Calculations on the reaction Ta-N-H* + AlCl3 → Ta-N-AlCl2* + HCl (next cycle's ligand exchange; following N-H* + TaCl5 → N-TaCl4* + HCl and then N-TaCl4* + NH3 → N-TaCl3(NH2)* + HCl and then N-TaCl3(NH2)* + NH3 → N-TaCl2(NH2)2* + HCl and then N-TaCl2(NH2)2* + NH3 → N-TaCl(NH2)3* + HCl and then N-TaCl(NH2)3* + NH3 → N-Ta(NH2)4* + HCl; the grafted Ta is bonded to one NH of the surface) on β-Si3N4(0001) with 6.0 NH2 and 6.0 NH per nm² (1.50 nm² cell) with r2SCAN+rVV10 (remark: not checked against measurements) yield an adsorption energy before reaction (negative if bound) of -2.81 eV, a reaction energy (from the separated reactants to the separated products) of -0.74 eV, a reaction energy (from the separated reactants to the separated products, at the best site found) of -1.29 eV, a reaction energy (from the separated reactants to the adsorbed products, before desorption) of -2.63 eV and a desorption energy of the gaseous product of 1.89 eV. With r2SCAN+rVV10, we obtain for the reaction O-AlMe2* + N2O → O-AlMe(OMe)* + N2 (oxidant's insertion; following O-H* + AlMe3 → O-AlMe2* + CH4; the grafted Al is bonded to one O and one OH of the surface) on hydroxylated alpha-Al2O3 (0001) surface with 15.3 bridging OH groups per square nanometre (1.37 nm² slab cell) (remark: not checked against measurements) an adsorption energy before reaction (negative if bound) of -0.35 eV, a reaction energy (from the separated reactants to the separated products) of -3.21 eV, a reaction energy (from the separated reactants to the separated products, at the best site found) of -3.45 eV, a reaction energy (from the separated reactants to the adsorbed products, before desorption) of -3.39 eV and a desorption energy of the gaseous product of 0.19 eV. Calculations on an O atom (bonded to 1 Ga and 3 Zn; 2.56 Å from the defect) at interstitial H (charge -1; as H on metal; nearest metals Zn at 1.7 Å, Zn at 1.8 Å, Zn at 2.3 Å, Zn at 2.4 Å and Zn at 2.7 Å) in amorphous oxide of Ga and Zn in the atomic ratio 1:1 with DFT-r2SCAN (remark: not checked against measurements; a learned potential made the glass; usually not the lowest form at this charge; includes a lasting rearrangement of the glass; without the cell's charged background, about 0.2 eV higher per unit of positive charge; with the core hole its sign may differ) yield an initial-state O 1s binding-energy shift (relative to its element's mean in the defect-free film) of 0.05 eV and an initial-state O 1s binding-energy shift (relative to the same atom without the defect) of -0.10 eV. With HISS, we obtain for an O vacancy with added S near the interface of HfO2/SiO2 on Si0.75Ge0.25(001) strained to Si (in amorphous SiO2, 0.1 Å from interface 1, where SiO2 meets the top (001) surface of Si0.75Ge0.25) (remark: one site in one model; one charge is only metastable; the defect moves or rebonds away from this site; includes a wider rearrangement of the stack; the same calculation in HSE06 missed its lab check) a transition level above valence band of Si0.75Ge0.25 (+2/+1) of -0.03 eV, a transition level above valence band of Si0.75Ge0.25 (+2/0) of -1.57 eV and a transition level above valence band of Si0.75Ge0.25 (+1/0) of -3.11 eV.